Calculated properties

| Compound | Case | Theory | Remark | ¹¹⁵In quadrupole coupling C_Q (eQV_zz/h) [MHz] |
|---|---|---|---|---|
| InGaZnO₄ (amorphous, low density, 4.75 g/cm³) | In atom (bonded to 5 O; 3.92 Å from the defect) at an O vacancy holding one H (charge -1; as H on metal; the missing O was bonded to 1 In, 1 Ga and 1 Zn; nearest metals In at 2.0 Å, Zn at 2.0 Å, Ga at 2.0 Å, Ga at 3.0 Å and Zn at 3.7 Å) | HSE06 on r²SCAN geometries | such values missed their lab check, which had only other elements; a learned potential made the glass; it may ionize in a larger cell; metals trap two of the electrons, and in HSE06 such forms are almost never as stable as charge +1 | 322 |